| formula | space group | theory | remark | energy of mixing from InAlAsBi and InAlPBi in the Pmm2 structure [meV/atom] |
|---|---|---|---|---|
| In$_{2}$Al$_{2}$AsPBi$_{2}$ | Cmm2 | r2SCAN+D3(BJ) | doubtful: it includes the strain energy of another functional's geometry | 0.475 |